First-principles data

With PBE, we obtain for Ca₂O₆SnTi (space group P4/mmm, #123) a directional harmonic mean hole mass ⟨1/mh*⟩⁻¹ of 1.192 m0. With AM05, we obtain for AlLa₂O₆Sc (space group P6̄m2, #187) a directional harmonic mean hole mass ⟨1/mh*⟩⁻¹ of 2.101 m0.